Calculated properties

formula & symmetry & system & method & largest spin moment on one atom [μB] \\
\hline
Y2Mn2O7 & Fd-3m & ferromagnetically ordered & r2SCAN & 2.893 \\